First-principles data

AlB3N4 (P-43m) by PBEsol → harmonic mean of the directional hole effective masses 0.647 m_e
CsAu (Pm-3m) by WC → harmonic mean of the directional hole effective masses 0.111 m_e
Y2InN3 (P-3m1), in the Sc2InN3 lattice by PBEsol → harmonic mean of the directional hole effective masses 0.392 m_e
B1 NaCl by WC → harmonic mean of the directional hole effective masses 1.262 m_e
rock-salt SrTe (Fm-3m), (001) in-plane biaxial strain of +1.6% by WC → harmonic mean of the directional hole effective masses 0.335 m_e, strain energy Es 4.678 meV atom⁻¹, mean in-plane normal stress in the tension-positive convention 1.379 GPa
alpha-rhombohedral B, (10-10) in-plane biaxial strain of -0.8% by r2SCAN → harmonic mean of the directional hole effective masses 0.262 m_e; vs measured: unstrained B (β-rhombohedral, R-3m): hole mass = 1.8 m_e
HfSiC2 (P3m1), ε_[1-100] = -2.4%, uniaxial by PBEsol (remark: doubtful) → harmonic mean of the directional hole effective masses 0.646 m_e
CsHgF3 (Pm-3m), in the CsCdF3 lattice by revPBE (remark: doubtful) → harmonic mean of the directional hole effective masses 0.861 m_e
YGaN2 (P-4m2), +1.5% biaxial strain in the (110) plane by PBE → harmonic mean of the directional hole effective masses 1.409 m_e
InAlO3 (R3m), (0001) in-plane biaxial strain of +2.4% by PW91 (remark: doubtful) → harmonic mean of the directional hole effective masses 1.727 m_e
B3 AlP, (001) in-plane biaxial strain of +0.5% by PBEsol → harmonic mean of the directional hole effective masses 0.343 m_e, strain energy Es 0.364 meV atom⁻¹, mean in-plane normal stress in the tension-positive convention 0.617 GPa
H2CdO2 (P-3m1), -1.6% biaxial strain in the (0001) plane by LDA → harmonic mean of the directional hole effective masses 1.028 m_e, strain energy Es 2.793 meV atom⁻¹, mean in-plane normal stress in the tension-positive convention -2.730 GPa